DFT results

We ran SevenNet-l3i5 (machine-learned potential) on MnNb$_2$Zr (No. 123) (remark: without LO-TO splitting) and found that its highest-frequency Γ mode without LO–TO splitting is 188 cm^-1.
When Mo2Ru3Ni3 (P-6m2) is calculated with r2SCAN+rVV10, the DOS within ~0.2 eV of E$_F$ is 0.775 states/eV per atom.
When PtMnP (No. 129) is calculated with PBEsol, the net magnetization is 0.68 Bohr magnetons per atom.
We ran HSE06 on manganese(III) sulfide (Mn$_2$S$_3$) (No. 167) (at 4.5 GPa) and found that its calculated VBM–CBM gap is 0.00 eV.
We ran r2SCAN on ordered PbS$_{0.75}$Te$_{0.25}$ (No. 12) and found that its ⟨d⟩ from the Pb site to its 6 NNs is 3.060 Å.
We ran r2SCAN on Pd$_3$LiSr$_3$ (No. 63) (+3.6% shear strain between [010] and [100]) and found that its average nearest-neighbor distance ⟨d$_{NN}$⟩ is 2.861 Å, its distance from strontium to the closest atom in its first coordination shell is 3.060 Å and its distance from strontium to the furthest atom in its first coordination sphere is 3.964 Å.
We ran r2SCAN+rVV10 on Sc2Fe4SiGeC2 (Amm2) (remark: doubtful: the average over energy may be far from the value at the Fermi level itself, and can even change the other way) and found that its DOS within ~0.2 eV of E$_F$ is 0.784 states/eV per atom.
When AlRu$_5$Mo$_4$ (No. 123) is calculated with r2SCAN, the lattice parameter a is 2.826 Å, the lattice parameter c is 17.99 Å, the crystal density is 10.59 g/cm^3 and the average nearest-neighbor distance ⟨d$_{NN}$⟩ is 2.671 Å.
We ran WC on FeZrLuGe$_2$ (No. 12) and found that its DOS within ~0.2 eV of E$_F$ is 0.677 states/eV per atom.
When Ir5CuAl4 (P4/mmm) is calculated with PBEsol, the DOS within ~0.2 eV of E$_F$ is 0.288 states/eV per atom.
When WTi$_2$Zr (No. 123) is calculated with HSE06, the calculated VBM–CBM gap is 0.00 eV.
We ran r2SCAN0 on anticotunnite lithia (+1.5% uniaxial strain along [001], other dimensions held) and found that its calculated smallest direct gap is 8.732 eV.